First-principles data

Formula, Symmetry, System, Theory, Computed optical absorption edge minus bandgap [eV], Real part of the complex refractive index at 589 nm, Δn(589 nm)
Sr3Nb2O8, R-3m, "gap: G0W0, wavelength: 589, thickness: 500", "an independent-particle absorption spectrum (r2SCAN, shifted to G0W0's gap)", 0.34, 1.88, 0.025